Simulation summary

We ran PBEsol on Sn3Cd3Se5Te (P4mm) and found that its computed band gap is 0.00 eV.

When intermetallic Au8Zn2Al (C2/m) is calculated with optB86b-vdW, the DOS near EF (about ±0.4 eV) is 0.273 states/eV per atom.

When SrTeWO6 (P3) (at the lattice parameters of BaTeWO6) is calculated with PBEsol, the elastic stiffness constant C33 is 51.43 GPa, the elastic stiffness constant C44 is 21.72 GPa, the Poisson's ratio (Hill) is 0.278, the longitudinal sound velocity vl (polycrystalline) is 3.735 km s⁻¹, the polycrystalline shear wave velocity is 2.071 km s⁻¹ and the Debye temperature from elastic wave velocities is 272.1 K.

When W4Fe5Ge (P4/mmm) is calculated with MS-B86bl, the DOS near EF (about ±0.2 eV) is 0.619 states/eV per atom, the spin polarization ratio near the Fermi energy is 48.27 % and the largest on-site spin moment is 1.936 Bohr magnetons.

We ran PET-OMat-S (machine-learned potential) on SrSiTaVO8 (P3) and found that its minimum optical phonon frequency ω_min at the Γ point (imaginary modes negative) is -40.27 1/cm.

When Ba2PtO2F2 (I4/mmm) is calculated with SevenNet-l3i5 (machine-learned potential), the elastic stiffness constant C44 is 31.05 GPa, the Poisson's ratio (Hill) is 0.316, the longitudinal sound velocity vl (polycrystalline) is 4.288 km s⁻¹, the polycrystalline shear wave velocity is 2.225 km s⁻¹ and the Debye temperature from elastic wave velocities is 282.2 K.

When Ca3Al3Si2NbO14 (P321) is calculated with r2SCAN, the cell length a is 8.017 Å, the c lattice constant is 4.917 Å, the calculated density is 3.484 g/cc and the average nearest-neighbor distance is 1.792 Å.

Experimentally, unstrained InN (zincblende, F-43m) has a band gap of 0.61 eV (direct). We ran HSEsol on indium nitride (F-43m) (+2.25% shear deformation between [110] and [001]) and found that its computed band gap is 0.50 eV.

When intermetallic Co2In2Cu (R3m) (at the lattice parameters of Co2Ag2Cu) is calculated with r2SCAN (remark: doubtful: the cell isn't fully relaxed), the DOS near EF (about ±0.2 eV) is 0.426 states/eV per atom, the spin polarization ratio near the Fermi energy is -35.61 % and the largest on-site spin moment is 1.756 Bohr magnetons.

We ran r2SCAN+D3(BJ) on HfZrS3Se (Pm) and found that its computed band gap is 1.08 eV.

We ran HSE06 on platinum gold phosphide (Pt5AuP) (P4/mmm) (remark: doubtful: it includes the strain energy of another functional's geometry) and found that its formation enthalpy is -0.28 eV/atom.

We ran r2SCAN+rVV10+SOC on Hg8Ge (I4/mmm) and found that its volume per atom is 23.0 Å3/atom.

We ran r2SCAN on Pt2Co3Si4 (P3m1) and found that its formation enthalpy is -0.22 eV/atom.

When barium platinum nitride (BaPtN) (P42/mmc) (+2.25% shear deformation between [100] and [001]) is calculated with r2SCAN, the average nearest-neighbor distance is 2.234 Å, the min. N–1NN distance is 1.931 Å and the first-shell N bond distance (max.) is 1.931 Å.

When intermetallic Np2Rh2Sn (P4/mbm) is calculated with PBEsol (remark: without LO-TO splitting), the top zone-centre optical mode is 156 1/cm.

When scandium phosphide (P-6m2) (-3% [11-20] uniaxial strain) is calculated with r2SCAN, the DOS near EF (about ±0.2 eV) is 0.082 states/eV per atom, the elastic strain energy is 8.289 meV/atom and the axial stress under uniaxial loading (tensile positive) is -4.475 GPa.

We ran LDA on silver titanium tin sulfide (AgTiSnS4) (Imma) and found that its computed band gap is 0.00 eV.

We ran WC on AuSb3O6 (P2/m) (remark: doubtful: the gap is so narrow that the bands may be inverted) and found that its CBM effective mass is 0.94 m_0.

As measured, unstrained URhAl (ZrNiAl type, P-62m) has an ordered moment of 0.94 μB (for U, polarized neutron diffraction). When URhAl (P-62m) (+2.25% uniaxial strain along [0001], other dimensions held) is calculated with TM, the DOS near EF (about ±0.2 eV) is 1.234 states/eV per atom, the spin polarization ratio near the Fermi energy is 44.19 % and the largest on-site spin moment is 1.967 Bohr magnetons.

We ran BEEF-vdW on intermetallic TaPt2Ni (I4/mmm) and found that its formation enthalpy is -0.62 eV/atom.

We ran r2SCAN+rVV10 on potassium zirconium titanium oxide (K2ZrTiO6) (Cm) (uniaxially strained by +1.6% along [100], zero transverse strain) (remark: doubtful) and found that its directionally averaged hole effective mass (harmonic mean) is 4.553 m_0.

We ran HSE06 on Mg2SnGeO6 (C2/m) and found that its formation enthalpy is -2.06 eV/atom.

We ran HSE06 on Pb5SnS3Te3 (P3m1) and found that its volume per atom is 29.9 Å3/atom.

We ran vdW-DF2 on TiZr3S6Se2 (R-3m) and found that its formation enthalpy is -1.59 eV/atom.